formula, space group, system, functional, result
Si, "Fd-3m, cubic", "primary knock-on silicon atom, one simulation of a primary knock-on atom with 4 bonds to silicon, 0 K cell of 144 atoms, launched with 17.2 eV roughly 3° off [210] and 38° from head-on toward a bonded neighbor, launch line passing 1.4 Å from the silicon atom 3.6 Å ahead", r2SCAN molecular dynamics, time of the highest potential energy 90.4 fs; distance of the struck atom from its site (at the highest potential energy) 2.74 Å; closest Si-Si approach in the cell 1.80 Å
HfO2, -, "recoiling O atom, monoclinic baddeleyite structure, axes a < b < c, β = 99°, bonded to 3 Hf, 192-atom cell at 0 K, kicked about 3° off the line of one of its bonds, away from that neighbour, 33° from pointing at a bonded neighbour, 112° from the c axis, on a line that passes 1.0 Å from the O atom 2.3 Å ahead, one trajectory after a recoil of 29.7 eV", r2SCAN molecular dynamics, time of the highest potential energy 80.0 fs; distance of the struck atom from its site (at the highest potential energy) 3.76 Å; closest Hf-Hf approach in the cell 2.98 Å; closest Hf-O approach in the cell 1.39 Å; closest O-O approach in the cell 1.43 Å
Si3N4, -, "primary knock-on nitrogen atom, one simulation in a 182-atom β-Si3N4 cell at 0 K, 56.3 eV transferred to an atom outside the threefold axes with 3 bonds to Si, momentum directed along [-0.03 -0.1 0.13 1], 60° from the direction of a bonded neighbour, Si atom at forward distance 3.4 Å and lateral offset 0.3 Å", r2SCAN molecular dynamics, time of the highest potential energy 62.6 fs; distance of the struck atom from its site (at the highest potential energy) 3.23 Å; closest N-N approach in the cell 1.42 Å; closest N-Si approach in the cell 1.03 Å; closest Si-Si approach in the cell 1.74 Å
GaAs, "F-43m, cubic", "primary knock-on arsenic atom, struck atom bonded to 4 Ga, 17.2 eV transferred, single event, 144 atoms per cell, 0 K, initial momentum along [0.32 -0.48 1], 26° off the direction to a bonded atom, Ga lying 2.2 Å downrange at a lateral offset of 1.1 Å", r2SCAN molecular dynamics, time of the highest potential energy 197.4 fs; distance of the struck atom from its site (at the highest potential energy) 2.49 Å; closest As-As approach in the cell 2.26 Å; closest As-Ga approach in the cell 1.75 Å; closest Ga-Ga approach in the cell 2.36 Å
MgO, "Fm-3m, cubic", "primary knock-on oxygen atom, struck atom bonded to 6 Mg, 35.7 eV transferred, single event, 184 atoms per cell, 0 K, initial momentum along [0.59 -0.85 -1], 46° off the direction to a bonded atom, Mg lying 3.5 Å downrange at a lateral offset of 0.8 Å", r2SCAN molecular dynamics, time of the highest potential energy 66.0 fs; distance of the struck atom from its site (at the highest potential energy) 3.07 Å; closest Mg-Mg approach in the cell 2.02 Å; closest Mg-O approach in the cell 1.26 Å; closest O-O approach in the cell 1.21 Å
Al2O3, -, "primary knock-on aluminum atom, corundum structure, PKA coordinated by 6 O, 190-atom supercell at 0 K, recoil direction [1 -0.12 -0.88 -0.05], 38° from the direction to a bonded neighbor, impact parameter 0.8 Å with the Al atom 2.7 Å ahead, single trajectory, PKA energy 81 eV", r2SCAN molecular dynamics, time of the highest potential energy 58.9 fs; distance of the struck atom from its site (at the highest potential energy) 2.78 Å; closest Al-Al approach in the cell 1.30 Å; closest Al-O approach in the cell 1.16 Å; closest O-O approach in the cell 1.30 Å
SiC, "F-43m, cubic", "primary knock-on carbon atom, one simulation of a primary knock-on atom with 4 bonds to silicon, 0 K cell of 184 atoms, launched with 20.6 eV roughly 3° off [111] and 68° from head-on toward a bonded neighbor, launch line passing 1.6 Å from the silicon atom 3.2 Å ahead", r2SCAN molecular dynamics, time of the highest potential energy 53.8 fs; distance of the struck atom from its site (at the highest potential energy) 4.07 Å; closest C-C approach in the cell 1.25 Å; closest C-Si approach in the cell 1.60 Å; closest Si-Si approach in the cell 2.21 Å